PET-MAD-S 1.6 (machine-learned potential) run on HfRuTe in F4̄3m finished: VRH shear modulus G = 51.78 GPa, polycrystalline Young's modulus (Hill) = 138.6 GPa, elastic constant C11 = 228.4 GPa, elastic constant C12 = 100.2 GPa, elastic constant C44 = 44.87 GPa, polycrystalline Poisson's ratio ν (Hill average) = 0.338
PET-OMat-S (machine-learned potential) run on CoPtSi4 in R-3m finished: VRH shear modulus G = 47.40 GPa, polycrystalline Young's modulus (Hill) = 129.7 GPa, elastic constant C11 = 232.8 GPa, elastic constant C12 = 124.8 GPa, elastic constant C13 = 134.3 GPa, elastic constant C33 = 217.6 GPa
PET-OMat-S (machine-learned potential) run on In₆AlAs₇ in R3m finished: VRH shear modulus G = 26.94 GPa, polycrystalline Young's modulus (Hill) = 68.50 GPa, elastic constant C11 = 90.40 GPa, elastic constant C12 = 31.15 GPa, elastic constant C13 = 26.69 GPa, elastic constant C33 = 99.41 GPa
PET-MAD-S 1.6+D3(BJ) (machine-learned potential) run on Ba₂Ag₂SeTeH₂ in P4mm finished: VRH shear modulus G = 21.66 GPa, polycrystalline Young's modulus (Hill) = 54.80 GPa, elastic constant C11 = 86.98 GPa, elastic constant C12 = 19.56 GPa, elastic constant C13 = 29.78 GPa, elastic constant C33 = 39.20 GPa
SevenNet-0 (machine-learned potential) run on Cs₂GeCl₂Br₂ in I4/mmm finished: VRH shear modulus G = 3.96 GPa, polycrystalline Young's modulus (Hill) = 10.91 GPa, elastic constant C11 = 34.28 GPa, elastic constant C12 = 10.25 GPa, elastic constant C13 = 6.39 GPa, elastic constant C33 = 22.63 GPa
GGA-PBEsol run on YPb₂BiO₆ in C2/m finished: VRH shear modulus G = 51.38 GPa, polycrystalline Young's modulus (Hill) = 135.1 GPa, polycrystalline Poisson's ratio ν (Hill average) = 0.314, polycrystalline longitudinal sound velocity = 4.607 km/s, aggregate shear-wave velocity VS = 2.398 km/s
MACE-MPA-0 (machine-learned potential) run on BaLa2O2 in I4/mmm finished: VRH shear modulus G = 16.76 GPa, polycrystalline Young's modulus (Hill) = 43.10 GPa, elastic constant C11 = 77.84 GPa, elastic constant C12 = 18.25 GPa, elastic constant C13 = 19.08 GPa, elastic constant C33 = 43.52 GPa
PET-OMAD-S (machine-learned potential) run on InGa₂B₂Sb₅ in R3m finished: VRH shear modulus G = 28.64 GPa, polycrystalline Young's modulus (Hill) = 73.84 GPa, elastic constant C11 = 90.66 GPa, elastic constant C12 = 34.28 GPa, elastic constant C13 = 38.35 GPa, elastic constant C33 = 130.8 GPa
PET-MAD-S 1.6 (machine-learned potential) run on Ag5Cu in P-3m1 finished: VRH shear modulus G = 34.57 GPa, polycrystalline Young's modulus (Hill) = 92.44 GPa, elastic constant C11 = 152.3 GPa, elastic constant C12 = 73.44 GPa, elastic constant C13 = 60.85 GPa, elastic constant C33 = 156.6 GPa
PET-OMAD-S (machine-learned potential) run on rock-salt ZrC in Fm3̄m finished: VRH shear modulus G = 141.1 GPa, polycrystalline Young's modulus (Hill) = 351.3 GPa, elastic constant C11 = 493.0 GPa, elastic constant C12 = 97.92 GPa, elastic constant C44 = 112.3 GPa, polycrystalline Poisson's ratio ν (Hill average) = 0.245; vs experiment: shear modulus 172 GPa (single crystal, 298 K), Young's modulus 400 GPa (B1), C11 472 GPa (cubic, single crystal, 298 K), C12 98.7 GPa (cubic, single crystal, 298 K), C44 159.3 GPa (cubic, single crystal, 298 K), Poisson's ratio 0.191
PET-OMat-S (machine-learned potential) run on Co₄AlIn₂Ge in Pmmm finished: VRH shear modulus G = 52.35 GPa, polycrystalline Young's modulus (Hill) = 139.7 GPa, highest Γ-point phonon frequency of the simulation cell = 274.1 cm-1, formation energy referenced to the Pmmm phases of Co₄Al₃Ge and Co₄In₃Ge = 81.25 meV atom⁻¹, polycrystalline Poisson's ratio ν (Hill average) = 0.334, polycrystalline longitudinal sound velocity = 4.966 km/s
GGA-PBEsol run on In₄Al₃P₄Sb₃ in R3m finished: VRH shear modulus G = 28.65 GPa, polycrystalline Young's modulus (Hill) = 74.03 GPa, elastic constant C11 = 101.8 GPa, elastic constant C12 = 40.64 GPa, elastic constant C13 = 33.65 GPa, elastic constant C33 = 114.2 GPa